Ir; GGA-PBEsol; density of states within about 0.4 eV of the Fermi level 0.942 states/eV per atom; shear modulus (Hill average) 243.4 GPa; Young's modulus (Hill average) 604.8 GPa; elastic constant C11 651.8 GPa; elastic constant C12 260.9 GPa; elastic constant C44 281.9 GPa; vs experiment: shear modulus = 209 GPa (fcc), Young's modulus = 530 GPa (fcc, approximate), C11 = 580 GPa (fcc, 298 K), C12 = 242 GPa (single crystal, 300 K), C44 = 256 GPa (single crystal, 300 K)
tetragonal Co2NiSi6 [I4/mmm], (100) surface, 3.8 Å thick layer; GGA-PBE; work function 4.78 eV